First-principles data

LuLi2Ag3 (space group P-3m1)
functional: r2SCAN+D3(BJ)+SOC
remark: doubtful: it includes the strain energy of another functional's geometry
formation energy referenced to the C2/m phases of LuAg5 and LuLi5: -139.9 meV/atom

EuBi2O4Cl (space group P4/mmm), neutral Bi antisite on the Eu site, calculated in a cell of 32 atoms
functional: DFT (PBEsol)
mean radial displacement of the defect's first coordination shell (positive outward): 0.038 Å
largest atomic shift in the host crystal: 0.039 Å

Ba4ScBi3O12 (space group Im-3m), Pb substituting for Bi, 1 in 6
functional: r2SCAN-L
remark: doubtful: the cells may differ in a second way, such as a distortion that only some of them made, so their differences needn't come from the stated change
electronic density of states near the Fermi level (within about 0.4 eV): 0.115 states/eV per atom

Pt2In3 (space group P-3m1), Mg incorporated on the In sublattice (6-fold site), site fraction 1/18
functional: PET-OMat-S (machine-learned potential)
substitution energy: -0.87 eV

CaMg5Sn6 (space group C2/m), (010) surface, film 21.5 angstroms in thickness
functional: optPBE-vdW
electronic density of states near the Fermi level (within about 0.2 eV): 0.463 states/eV per atom

Mg3Co4Si4 (space group I-43m), Zn incorporated on the Mg sublattice, site fraction 1/12
functional: MACE-MPA-0 (machine-learned potential)
substitution energy: 0.71 eV

Rh2In3 (space group P-3m1), (0001) surface, film 16.4 angstroms in thickness
functional: DFT (r2SCAN)
electronic density of states near the Fermi level (within about 0.2 eV): 0.486 states/eV per atom

Al4PAs3 (space group P3m1), (11-20) surface, film 9.9 angstroms in thickness
functional: DFT-LDA
E_vac − E_VBM: 5.62 eV

RbNbCl6 (space group R-3)
functional: DFT (r2SCAN)
bulk modulus B: 13 GPa

BaSr2Te2S (space group C2/c)
functional: MACE-MPA-0 (machine-learned potential)
mean atomic volume: 36.8 Å^3/atom

CdZn7S8 (space group Pm), Al incorporated on the Zn sublattice (site 4 of 7), site fraction 1/14
functional: DFT-LDA
remark: doubtful: it includes the strain energy of another functional's geometry
substitution energy: 0.99 eV

TiRu3P2 (space group Pmc21), (010) surface, film 13.6 angstroms in thickness
functional: DFT (r2SCAN)
surface energy: 2.33 J/m^2

Sr5Cu3 (space group Fmmm), Zn incorporated on the Cu sublattice (8-fold site), site fraction 1/12
functional: DFT (PBEsol)
electronic density of states near the Fermi level (within about 0.4 eV): 0.709 states/eV per atom

A15 Ti3Au, Ni incorporated on the Ti sublattice, site fraction 1/24
functional: DFT (r2SCAN)
a-axis length: 5.065 Å
avg. dopant–NN distance (14 neighbors): 2.916 Å
volumetric strain based on volume per atom: -1.100 %

InCu2Ga (space group P4/mmm)
functional: HISS
remark: doubtful: it includes the strain energy of another functional's geometry
formation energy referenced to the Pm-3m phases of In3Ga and Cu3Ga: 88.61 meV/atom

YCu2O4 (space group I41/a)
functional: DFT (r2SCAN)
electronic density of states near the Fermi level (within about 0.4 eV): 0.231 states/eV per atom
spin polarisation of the electronic states near the Fermi level: 88.70 %
maximum local spin moment: 0.351 μ_B

Mo4S5Se3 (space group P3m1)
functional: ωB97X
calculated widest DOS gap near the Fermi level E_F: 4.385 eV
calculated energy of the lowest unoccupied state relative to the highest occupied state: 4.385 eV

IrSiTe (space group P21/c), (100) surface, 17.3 Å film
functional: WC
E_vac − E_VBM: 5.14 eV

LuAgTe2 (space group P-421m), (100) surface, film 13.7 angstroms in thickness
functional: DFT (PBEsol)
electron affinity: 4.56 eV

L12 AgCu3 (space group Pm-3m)
functional: DFT (PBEsol)
electronic density of states near the Fermi level (within about 0.4 eV): 0.308 states/eV per atom

Ba4Rh2AgAuN2 (space group I4/mmm)
functional: DFT (PBEsol)
aggregate compressional wave velocity V_P: 3.759 km s⁻¹
transverse elastic wave velocity in the polycrystal: 2.002 km s⁻¹
Debye temperature (elastic): 230.4 K

Mo2S3Se (space group Pmc21), 2D sheet, 3-layer-thick film
functional: r2SCAN+D3(BJ)-ATM
cleaving energy: 0.35 J/m^2

La4AuZn2Al (space group C2/m)
functional: DFT (r2SCAN)
enthalpy of formation: -0.47 eV atom⁻¹

BaSr3Sn2O8 (space group Amm2)
functional: rigid-ion Morse (force field)
mean atomic volume: 15.4 Å^3/atom

Co5NiCu4 (space group P3m1), Ir incorporated on the Co sublattice (site 1 of 5), 20% Ir-doped
functional: DFT (r2SCAN)
remark: doubtful
c-axis length: 20.75 Å
volumetric strain based on volume per atom: 5.107 %

ScMoO2 (space group R-3m)
functional: DFT (PBEsol)
a-axis length: 3.022 Å
c-axis length: 18.78 Å
ρ_calc: 5.797 g/cc
⟨d_NN⟩: 2.037 Å
min. internuclear distance: 2.029 Å

SrAgSbSe3 (space group P21/m)
functional: hybrid DFT (HSE06)
enthalpy of formation: -0.86 eV atom⁻¹

YMnGeO5 (space group P-1), Al substituting for Ge, 1 in 4
functional: SOGGA11
calculated energy of the lowest unoccupied state relative to the highest occupied state: 0.301 eV

AgSnSb (space group F-43m), (110) surface, film 4.8 angstroms in thickness
functional: TASK
work function: 4.30 eV

1T-platinum(IV) selenide (space group P-3m1), Lu incorporated on the Pt sublattice, site fraction 1/9
functional: r2SCAN+D3(BJ)
substitution energy: -2.53 eV

ScPd14Ag (space group P4/mmm), neutral Pd vacancy (site 4 of 5), 32-atom host supercell, chemical potentials taken from the elemental phases
functional: DFT (r2SCAN)
formation energy E_f: 1.21 eV

PdAgZn2 (space group P4/mmm), Au incorporated on the Pd sublattice, site fraction 1/8
functional: DFT (PBEsol)
electronic density of states near the Fermi level (within about 0.4 eV): 0.321 states/eV per atom